First-principles data

LAK with a full core hole on r2SCAN geometries gives an O atom (neighbours Ga at 1.83 Å (which has 4 O), Ga at 1.92 Å (4 O), In at 2.06 Å (5 O); 1.38 Å from the defect) at an O vacancy (charge +2; the missing O was bonded to 1 In, 2 Ga and 1 Zn; nearest metals Ga at 2.1 Å, Ga at 2.2 Å, In at 2.5 Å, Zn at 2.8 Å and Ga at 3.7 Å) in amorphous InGaZnO4 with a low mass density of 5.53 g cm⁻³ (broadened by 1 eV, energy scale aligned to the experimental peak of ZnO) (remark: such values missed their lab check; a learned potential made the glass) an O K-edge absorption onset at a cross section of 0.25 Mb of 532.14 eV, a normalized first moment of the O K-edge XAS spectrum over 528–548 eV of 539.09 eV, an O K-edge XANES peak energy (peak 1 of 5) of 533.8 eV, an energy position of oxygen K-edge XANES peak 2 of 5 of 536.6 eV, an O K-edge photoabsorption peak location (no. 3 of 5) of 538.4 eV and an O K-edge NEXAFS peak position (4th of 5) of 544.2 eV.